First-principles data

| Formula | Case | Method | Remark | Diffusion barrier for 10 Å of travel starting at the global-minimum site [eV] |
|---|---|---|---|---|
| Y interstitial in a-Si₂N₂O | charge +1, mean over cells | r2SCAN+rVV10 on r2SCAN geometries | not checked against measurements; a learned potential made the glass; the guest binds to a flaw of the glass in some cells; a lower path may be missing; the glass settles at the lowest site, which raises the barrier | 4.89 |
| Au interstitial in a-La₂O₃ | charge +1, mean over cells | r²SCAN | not checked against measurements; a learned potential made the glass | 2.82 |